DFT results

Calculations on the vacancy-titanium pair (V_Hf–Ti_Hf) in hafnon (hafnium orthosilicate) (charge -2, atom: Ti with 7 O at 1.83 to 2.16 Å, part of the defect) with PBEsol ΔSCF on r2SCAN geometries (remark: such values missed their lab check, which had only other elements) yield a Ti 2p core-level shift with respect to Ti_Hf in the 0 charge state of -0.82 eV.